Relaxed structures from a DFT study of an adlayer of atomic Al on Al-terminated D023-ZrAl3(110)

They can include metastable forms and reference structures, such as a clean host or a free molecule. Learned potentials proposed many of the starting structures, and made any amorphous part.

A slab (Al90Zr18), relaxed in rev-vdW-DF2 with the first 48 atoms held:
108
Lattice="12.1265 0 0 -0.2084 12.1247 0 0 0 25" pbc="T T F"
Al 6.063 0 6
Al 0.993 1.01 6
Al 8.05 2.021 6
Al 2.979 3.031 6
Al 10.036 4.042 6
Al 4.966 5.052 6
Al -0.104 6.062 6
Al 6.952 7.073 6
Al 1.882 8.083 6
Al 8.938 9.094 6
Al 3.869 10.104 6
Al 10.925 11.114 6
Al 3.529 0.505 7.417
Zr 10.662 1.439 7.417
Zr 5.437 2.602 7.417
Al 0.444 3.537 7.417
Al 7.502 4.546 7.417
Zr 2.508 5.481 7.417
Zr 9.41 6.644 7.417
Al 4.416 7.579 7.417
Al 11.474 8.588 7.417
Zr 6.481 9.523 7.417
Zr 1.256 10.685 7.417
Al 8.389 11.62 7.417
Al 6.063 0 8.834
Al 0.993 1.01 8.834
Al 8.05 2.021 8.834
Al 2.979 3.031 8.834
Al 10.036 4.042 8.834
Al 4.966 5.052 8.834
Al -0.104 6.062 8.834
Al 6.952 7.073 8.834
Al 1.882 8.083 8.834
Al 8.938 9.094 8.834
Al 3.869 10.104 8.834
Al 10.925 11.114 8.834
Zr 3.451 0.581 10.25
Al 10.584 1.516 10.25
Al 5.515 2.525 10.25
Zr 0.522 3.46 10.25
Zr 7.423 4.623 10.25
Al 2.43 5.558 10.25
Al 9.488 6.567 10.25
Zr 4.495 7.502 10.25
Zr 11.396 8.665 10.25
Al 6.403 9.599 10.25
Al 1.334 10.608 10.25
Zr 8.467 11.543 10.25
Al 6.063 0 11.637
Al 8.05 2.021 11.637
Al 10.036 4.042 11.637
Al -0.104 6.062 11.637
Al 1.882 8.083 11.637
Al 3.869 10.104 11.637
Al 0.996 1.013 11.688
Al 2.977 3.028 11.687
Al 4.968 5.055 11.688
Al 6.949 7.07 11.688
Al 8.941 9.096 11.688
Al 10.922 11.112 11.687
Zr 10.661 1.441 13.015
Zr 5.438 2.601 13.015
Zr 2.507 5.482 13.015
Zr 9.411 6.643 13.015
Zr 6.48 9.524 13.015
Zr 1.257 10.684 13.015
Al 3.5 0.532 13.216
Al 0.472 3.509 13.216
Al 7.473 4.574 13.216
Al 4.444 7.551 13.216
Al 11.446 8.615 13.216
Al 8.417 11.592 13.216
Al 6.064 0 14.415
Al 8.05 2.021 14.415
Al 10.036 4.042 14.415
Al -0.104 6.063 14.415
Al 1.883 8.083 14.415
Al 3.868 10.104 14.415
Al 1.004 1.021 14.571
Al 2.969 3.02 14.571
Al 4.976 5.063 14.571
Al 6.941 7.062 14.571
Al 8.949 9.104 14.571
Al 10.914 11.104 14.571
Al 10.598 1.508 15.998
Al 5.507 2.54 15.998
Al 2.445 5.55 15.998
Al 9.48 6.581 15.998
Al 6.417 9.591 15.998
Al 1.326 10.623 15.998
Al 3.534 0.51 16.132
Al 0.449 3.542 16.132
Al 7.507 4.552 16.132
Al 4.422 7.584 16.132
Al 11.479 8.593 16.132
Al 8.395 11.625 16.132
Al 6.066 0.003 17.239
Al 8.052 2.024 17.239
Al 10.039 4.044 17.239
Al -0.101 6.066 17.239
Al 1.885 8.086 17.239
Al 3.871 10.107 17.239
Al 0.993 1.01 17.346
Al 2.983 3.035 17.347
Al 4.966 5.052 17.346
Al 6.955 7.076 17.347
Al 8.939 9.094 17.346
Al 10.928 11.118 17.348

A slab (Al91Zr18), relaxed in rev-vdW-DF2 with the first 48 atoms held:
109
Lattice="12.1265 0 0 -0.2084 12.1247 0 0 0 25" pbc="T T F"
Al 6.063 0 6
Al 0.993 1.01 6
Al 8.05 2.021 6
Al 2.979 3.031 6
Al 10.036 4.042 6
Al 4.966 5.052 6
Al -0.104 6.062 6
Al 6.952 7.073 6
Al 1.882 8.083 6
Al 8.938 9.094 6
Al 3.869 10.104 6
Al 10.925 11.114 6
Al 3.529 0.505 7.417
Zr 10.662 1.439 7.417
Zr 5.437 2.602 7.417
Al 0.444 3.537 7.417
Al 7.502 4.546 7.417
Zr 2.508 5.481 7.417
Zr 9.41 6.644 7.417
Al 4.416 7.579 7.417
Al 11.474 8.588 7.417
Zr 6.481 9.523 7.417
Zr 1.256 10.685 7.417
Al 8.389 11.62 7.417
Al 6.063 0 8.834
Al 0.993 1.01 8.834
Al 8.05 2.021 8.834
Al 2.979 3.031 8.834
Al 10.036 4.042 8.834
Al 4.966 5.052 8.834
Al -0.104 6.062 8.834
Al 6.952 7.073 8.834
Al 1.882 8.083 8.834
Al 8.938 9.094 8.834
Al 3.869 10.104 8.834
Al 10.925 11.114 8.834
Zr 3.451 0.581 10.25
Al 10.584 1.516 10.25
Al 5.515 2.525 10.25
Zr 0.522 3.46 10.25
Zr 7.423 4.623 10.25
Al 2.43 5.558 10.25
Al 9.488 6.567 10.25
Zr 4.495 7.502 10.25
Zr 11.396 8.665 10.25
Al 6.403 9.599 10.25
Al 1.334 10.608 10.25
Zr 8.467 11.543 10.25
Al 6.067 0 11.627
Al 8.051 2.025 11.634
Al 10.031 4.04 11.634
Al -0.105 6.058 11.627
Al 1.886 8.081 11.638
Al 3.871 10.099 11.639
Al 0.991 1.021 11.69
Al 2.975 3.029 11.694
Al 4.968 5.05 11.693
Al 6.953 7.07 11.693
Al 8.94 9.097 11.693
Al 10.914 11.116 11.69
Zr 5.438 2.592 13.032
Zr 2.505 5.491 13.033
Zr 9.419 6.642 13.03
Zr 6.471 9.525 13.035
Zr 1.26 10.681 12.986
Al 3.509 0.517 13.145
Zr 10.671 1.429 13.075
Al 11.46 8.608 13.143
Al 0.475 3.502 13.212
Al 7.473 4.573 13.225
Al 8.424 11.588 13.212
Al 4.447 7.548 13.251
Al 8.06 2.029 14.414
Al 10.026 4.031 14.412
Al -0.095 6.01 14.394
Al 1.864 8.078 14.413
Al 3.875 10.122 14.413
Al 5.907 12.117 14.396
Al 1.045 1 14.566
Al 2.963 3.056 14.579
Al 4.984 5.079 14.576
Al 6.925 7.052 14.577
Al 8.914 9.108 14.579
Al 10.938 11.063 14.566
Al 1.377 10.562 15.81
Al 3.692 0.641 15.929
Al 11.335 8.409 15.918
Al 5.585 2.626 16.022
Al 2.436 5.541 16.031
Al 9.381 6.485 16.022
Al 6.425 9.596 16.032
Al 0.484 3.469 16.122
Al 8.467 11.579 16.131
Al 10.778 1.326 16.188
Al 7.515 4.525 16.214
Al 4.316 7.682 16.216
Al 6.152 0.067 17.22
Al 8.141 1.974 17.219
Al 10.084 3.95 17.22
Al 11.957 5.975 17.221
Al 4.952 5.095 17.347
Al 6.905 7.08 17.348
Al 1.647 8.071 17.27
Al 3.877 10.336 17.273
Al 1.264 0.901 17.373
Al 3.041 3.042 17.369
Al 8.927 9.024 17.37
Al 11.042 10.832 17.368
Al 1.445 10.496 18.506

A slab (Al91Zr18), relaxed in rev-vdW-DF2 with the first 48 atoms held:
109
Lattice="12.1265 0 0 -0.2084 12.1247 0 0 0 25" pbc="T T F"
Al 6.063 0 6
Al 0.993 1.01 6
Al 8.05 2.021 6
Al 2.979 3.031 6
Al 10.036 4.042 6
Al 4.966 5.052 6
Al -0.104 6.062 6
Al 6.952 7.073 6
Al 1.882 8.083 6
Al 8.938 9.094 6
Al 3.869 10.104 6
Al 10.925 11.114 6
Al 3.529 0.505 7.417
Zr 10.662 1.439 7.417
Zr 5.437 2.602 7.417
Al 0.444 3.537 7.417
Al 7.502 4.546 7.417
Zr 2.508 5.481 7.417
Zr 9.41 6.644 7.417
Al 4.416 7.579 7.417
Al 11.474 8.588 7.417
Zr 6.481 9.523 7.417
Zr 1.256 10.685 7.417
Al 8.389 11.62 7.417
Al 6.063 0 8.834
Al 0.993 1.01 8.834
Al 8.05 2.021 8.834
Al 2.979 3.031 8.834
Al 10.036 4.042 8.834
Al 4.966 5.052 8.834
Al -0.104 6.062 8.834
Al 6.952 7.073 8.834
Al 1.882 8.083 8.834
Al 8.938 9.094 8.834
Al 3.869 10.104 8.834
Al 10.925 11.114 8.834
Zr 3.451 0.581 10.25
Al 10.584 1.516 10.25
Al 5.515 2.525 10.25
Zr 0.522 3.46 10.25
Zr 7.423 4.623 10.25
Al 2.43 5.558 10.25
Al 9.488 6.567 10.25
Zr 4.495 7.502 10.25
Zr 11.396 8.665 10.25
Al 6.403 9.599 10.25
Al 1.334 10.608 10.25
Zr 8.467 11.543 10.25
Al 8.055 2.027 11.62
Al 10.059 4.051 11.645
Al -0.1 6.066 11.614
Al 1.891 8.081 11.598
Al 5.854 12.12 11.624
Al 0.989 0.986 11.68
Al 2.952 3.02 11.716
Al 4.954 5.052 11.697
Al 6.938 7.056 11.699
Al 8.938 9.098 11.667
Al 3.863 10.099 11.666
Al 10.921 11.114 11.72
Zr 10.642 1.494 13.026
Zr 5.448 2.58 12.974
Zr 9.405 6.651 13.024
Zr 6.489 9.52 13.007
Al 8.396 11.618 13.143
Al 3.533 0.463 13.215
Al 7.474 4.577 13.177
Zr 2.539 5.455 13.174
Al 4.51 7.519 13.201
Al 11.395 8.63 13.163
Zr 1.243 10.656 13.179
Al 0.468 3.521 13.254
Al 11.988 6.029 14.315
Al 1.835 8.063 14.256
Al 6.072 0.005 14.394
Al 8.041 2.073 14.389
Al 10.008 4.065 14.45
Al 0.995 1.086 14.452
Al 8.975 9.122 14.514
Al 4.021 9.989 14.507
Al 3.045 2.833 14.598
Al 5.061 4.936 14.604
Al 10.813 11.267 14.604
Al 6.947 7.126 14.677
Al 5.641 2.443 15.847
Al 9.809 6.677 15.891
Al 3.744 6.971 15.893
Al 6.676 9.715 15.886
Al 7.515 4.708 16.017
Al 11.699 9.089 15.981
Al 8.405 11.892 15.956
Al 10.735 1.768 16.054
Al 3.643 0.138 16.162
Al 2.483 4.671 16.37
Al 0.821 11.531 16.537
Al 11.818 4.42 16.65
Al 2.305 9.365 16.644
Al 0.981 6.871 16.713
Al 1.307 2.205 16.884
Al 8.025 2.13 17.227
Al 6.198 0.069 17.273
Al 9.12 9.023 17.259
Al 5.072 4.838 17.434
Al 5.936 7.468 17.351
Al 10.513 11.287 17.453
Al 4.651 9.855 17.651
Al 3.726 2.553 17.776
Al 9.508 4.287 17.82
Al 8.313 6.592 18.177

A slab (Al91Zr18), relaxed in rev-vdW-DF2 with the first 48 atoms held:
109
Lattice="12.1265 0 0 -0.2084 12.1247 0 0 0 25" pbc="T T F"
Al 6.063 0 6
Al 0.993 1.01 6
Al 8.05 2.021 6
Al 2.979 3.031 6
Al 10.036 4.042 6
Al 4.966 5.052 6
Al -0.104 6.062 6
Al 6.952 7.073 6
Al 1.882 8.083 6
Al 8.938 9.094 6
Al 3.869 10.104 6
Al 10.925 11.114 6
Al 3.529 0.505 7.417
Zr 10.662 1.439 7.417
Zr 5.437 2.602 7.417
Al 0.444 3.537 7.417
Al 7.502 4.546 7.417
Zr 2.508 5.481 7.417
Zr 9.41 6.644 7.417
Al 4.416 7.579 7.417
Al 11.474 8.588 7.417
Zr 6.481 9.523 7.417
Zr 1.256 10.685 7.417
Al 8.389 11.62 7.417
Al 6.063 0 8.834
Al 0.993 1.01 8.834
Al 8.05 2.021 8.834
Al 2.979 3.031 8.834
Al 10.036 4.042 8.834
Al 4.966 5.052 8.834
Al -0.104 6.062 8.834
Al 6.952 7.073 8.834
Al 1.882 8.083 8.834
Al 8.938 9.094 8.834
Al 3.869 10.104 8.834
Al 10.925 11.114 8.834
Zr 3.451 0.581 10.25
Al 10.584 1.516 10.25
Al 5.515 2.525 10.25
Zr 0.522 3.46 10.25
Zr 7.423 4.623 10.25
Al 2.43 5.558 10.25
Al 9.488 6.567 10.25
Zr 4.495 7.502 10.25
Zr 11.396 8.665 10.25
Al 6.403 9.599 10.25
Al 1.334 10.608 10.25
Zr 8.467 11.543 10.25
Al 8.047 2.024 11.638
Al 10.032 4.044 11.637
Al -0.103 6.067 11.628
Al 1.886 8.086 11.635
Al 3.865 10.1 11.636
Al 5.851 12.123 11.627
Al 1.003 1.009 11.69
Al 2.977 3.027 11.695
Al 4.964 5.054 11.693
Al 6.95 7.074 11.693
Al 8.942 9.096 11.694
Al 10.927 11.104 11.691
Zr 10.658 1.443 12.986
Zr 5.448 2.599 13.033
Zr 2.498 5.483 13.03
Zr 9.412 6.634 13.034
Zr 6.478 9.533 13.03
Al 0.456 3.519 13.144
Zr 1.244 10.697 13.077
Al 8.407 11.607 13.144
Al 3.493 0.537 13.215
Al 4.442 7.553 13.225
Al 11.44 8.625 13.214
Al 7.473 4.575 13.254
Al 6.013 0.008 14.396
Al 8.043 2.003 14.412
Al 10.053 4.047 14.41
Al 12.011 6.115 14.396
Al 1.888 8.095 14.413
Al 3.855 10.099 14.414
Al 0.98 1.067 14.567
Al 3.006 3.018 14.579
Al 4.992 5.072 14.575
Al 6.932 7.045 14.576
Al 8.949 9.07 14.58
Al 10.868 11.128 14.567
Al 10.536 1.569 15.808
Al 0.582 3.722 15.925
Al 8.221 11.491 15.929
Al 5.485 2.532 16.031
Al 2.531 5.648 16.017
Al 9.476 6.591 16.032
Al 6.327 9.506 16.019
Al 3.448 0.551 16.138
Al 11.425 8.664 16.13
Al 7.594 4.45 16.22
Al 4.397 7.608 16.209
Al 1.135 10.802 16.192
Al -0.041 6.161 17.224
Al 1.831 8.184 17.222
Al 3.774 10.158 17.224
Al 5.763 12.064 17.224
Al 8.03 1.794 17.268
Al 10.267 4.064 17.265
Al 5.001 5.048 17.346
Al 6.959 7.038 17.347
Al 0.868 1.297 17.37
Al 2.984 3.107 17.369
Al 8.865 9.087 17.369
Al 10.644 11.23 17.372
Al 10.463 1.633 18.502

A slab (Al91Zr18), relaxed in rev-vdW-DF2 with the first 48 atoms held:
109
Lattice="12.1265 0 0 -0.2084 12.1247 0 0 0 25" pbc="T T F"
Al 6.063 0 6
Al 0.993 1.01 6
Al 8.05 2.021 6
Al 2.979 3.031 6
Al 10.036 4.042 6
Al 4.966 5.052 6
Al -0.104 6.062 6
Al 6.952 7.073 6
Al 1.882 8.083 6
Al 8.938 9.094 6
Al 3.869 10.104 6
Al 10.925 11.114 6
Al 3.529 0.505 7.417
Zr 10.662 1.439 7.417
Zr 5.437 2.602 7.417
Al 0.444 3.537 7.417
Al 7.502 4.546 7.417
Zr 2.508 5.481 7.417
Zr 9.41 6.644 7.417
Al 4.416 7.579 7.417
Al 11.474 8.588 7.417
Zr 6.481 9.523 7.417
Zr 1.256 10.685 7.417
Al 8.389 11.62 7.417
Al 6.063 0 8.834
Al 0.993 1.01 8.834
Al 8.05 2.021 8.834
Al 2.979 3.031 8.834
Al 10.036 4.042 8.834
Al 4.966 5.052 8.834
Al -0.104 6.062 8.834
Al 6.952 7.073 8.834
Al 1.882 8.083 8.834
Al 8.938 9.094 8.834
Al 3.869 10.104 8.834
Al 10.925 11.114 8.834
Zr 3.451 0.581 10.25
Al 10.584 1.516 10.25
Al 5.515 2.525 10.25
Zr 0.522 3.46 10.25
Zr 7.423 4.623 10.25
Al 2.43 5.558 10.25
Al 9.488 6.567 10.25
Zr 4.495 7.502 10.25
Zr 11.396 8.665 10.25
Al 6.403 9.599 10.25
Al 1.334 10.608 10.25
Zr 8.467 11.543 10.25
Al 8.049 2.01 11.639
Al 10.046 4.043 11.639
Al -0.101 6.066 11.634
Al 1.886 8.084 11.634
Al 3.868 10.1 11.634
Al 5.851 12.122 11.634
Al 0.995 1.012 11.691
Al 2.981 3.026 11.69
Al 4.968 5.064 11.702
Al 6.94 7.071 11.702
Al 8.944 9.092 11.69
Al 10.923 11.112 11.691
Zr 10.657 1.445 13.039
Zr 5.442 2.599 13.011
Zr 2.521 5.476 13.034
Zr 9.413 6.639 13.012
Zr 6.487 9.51 13.035
Zr 1.256 10.685 13.017
Al 7.495 4.553 13.113
Al 3.509 0.518 13.207
Al 0.491 3.498 13.217
Al 11.46 8.607 13.207
Al 8.43 11.574 13.218
Al 4.452 7.543 13.287
Al 8.06 1.987 14.41
Al 10.07 4.032 14.41
Al -0.073 6.061 14.403
Al 1.916 8.074 14.41
Al 3.878 10.069 14.411
Al 5.857 12.093 14.403
Al 0.992 1.013 14.585
Al 2.97 2.988 14.558
Al 8.982 9.104 14.56
Al 10.923 11.116 14.586
Al 4.968 5.055 14.652
Al 6.949 7.07 14.652
Al 7.522 4.517 15.794
Al 5.431 2.387 15.93
Al 9.617 6.647 15.931
Al 2.529 5.543 16.031
Al 6.42 9.501 16.032
Al 1.36 10.576 16.021
Al 3.499 0.383 16.139
Al 10.549 1.551 16.06
Al 0.486 3.537 16.139
Al 11.587 8.613 16.141
Al 8.389 11.579 16.14
Al 4.683 7.315 16.565
Al 7.919 1.982 17.24
Al 10.072 4.168 17.24
Al -0.025 6.081 17.242
Al 2.001 8.025 17.225
Al 3.927 9.982 17.226
Al 5.834 12.042 17.242
Al 2.969 2.917 17.346
Al 9.05 9.104 17.349
Al 0.985 0.969 17.355
Al 10.961 11.12 17.356
Al 5.038 4.714 17.518
Al 7.287 7.005 17.519
Al 7.588 4.462 18.511
